{"formula": "Ni₅Pt₇", "sg": "P2/m", "case": "neutral vacant Ni site (next to 5 Ni and 7 Pt), supercell size: 24 atoms, chemical potential limit: Pt-rich", "xc": "HSE06 hybrid DFT", "remark": "doubtful: it includes the strain energy of another functional's geometry", "formation enthalpy [eV]": 1.14}
{"formula": "YRu6P4", "sg": "P-6m2", "case": "neutral Ru vacancy (11-fold site), 33-atom cell, from the pure elements", "xc": "MACE-MPA-0 (machine-learned potential)", "formation enthalpy [eV]": 1.60}
{"formula": "TiNb₄TaC₃", "sg": "Cm", "case": "neutral vacant Nb site (site 2 of 4), 36-atom cell, chemical potentials of the pure elements", "xc": "PET-OMat-S (machine-learned potential)", "formation enthalpy [eV]": 4.29}
{"formula": "SnPdS₄", "sg": "C2/m", "case": "neutral S-on-Sn antisite defect, 36-atom cell, chemical potentials of the pure elements", "xc": "rVV10", "formation enthalpy [eV]": 2.64}